Computed values

* Ba$_{3}$ZrSn$_{2}$O$_{9}$ (barium zirconium tin oxide) in No. 164: DFT (r2SCAN) ab-plane hole mass 2.0 m0, hole effective mass along c 2.0 m0
* Ca$_{2}$PdCu$_{3}$Sb$_{4}$ (calcium palladium copper antimonide) in No. 115, 121Sb Mössbauer spectroscopy: DFT (r2SCAN) mean IS (vs. InSb) 0.16 mm/s
* C10H24GaN3 in P-1: r2SCAN+rVV10 mean atomic volume 7.9 Å3/atom
* Ag$_{3}$CdF$_{6}$ (silver cadmium fluoride) in No. 14: DFT (r2SCAN) largest local spin moment inside an integration sphere 0.51 μ_B, altermagnetic stabilisation energy, min E$_{other}$ − min E$_{AM}$ -5.0 meV per magnetic atom
* PbY$_{2}$NpO$_{8}$ (lead yttrium neptunium oxide) in No. 65: DFT (r2SCAN) electron effective mass m$_{e}$* along the a direction 0.87 m0, c-axis electron effective mass 1.2 m0, electron mass parallel to the b-axis 3.7 m0
* Cr-Mn-Rh compound CrMn$_{2}$Rh$_{9}$ in No. 123: DFT (r2SCAN) Cr magnetic moment 2.50 μ_B
* La-Cu-In-Al compound La$_{2}$Cu$_{4}$InAl$_{3}$ in No. 115: DFT (r2SCAN) lanthanum 5d density of states at the Fermi energy per eV per lanthanum atom 1.33, lanthanum 4f density of states at the Fermi energy per eV per lanthanum atom 0.084, copper 3d density of states at the Fermi energy per eV per copper atom 0.15, indium 5s density of states at the Fermi energy per eV per indium atom 0.033, indium 5p density of states at the Fermi energy per eV per indium atom 0.49, aluminum 3p density of states at the Fermi energy per eV per aluminum atom 0.68
* Ni$_{2}$(OH)$_{3}$Cl in No. 166: r2SCAN+U shifted to the HSE06 gap ordinary refractive index at 589 nm 1.77, refractive index n in the crystallographic c direction at λ = 589 nm 1.79
* K2NiF4-type K$_{2}$FeF$_{4}$: hybrid DFT (HSE06) calculated minimum direct band gap 3.60 eV
* Ru4InSb12 in Im-3: DFT (r2SCAN) ε$_{2}$^inter(0.5 eV) 48, ε$_{2}$^inter(0.75 eV) 24, ε$_{2}$^inter(1 eV) 12, ε$_{2}$^inter(1.25 eV) 12, ε$_{2}$^inter(1.5 eV) 12, ε$_{2}$^inter(2 eV) 17
* Li$_{2}$YPuS$_{4}$ (lithium yttrium plutonium sulfide) in No. 10: DFT (r2SCAN) E$_{VBM}$ − E$_{VBM}$(opposite spin) 1.54 eV, fully spin-polarised energy range at the bottom of the conduction band 0.60 eV
* C$_{10}$H$_{19}$Cl$_{2}$N$_{5}$O$_{2}$ in No. 4: r2SCAN+rVV10 hull distance 134 meV per atom, cohesive energy (E$_{coh}$) 4.40 eV per atom, ρ$_{calc}$ 1.43 g/cm3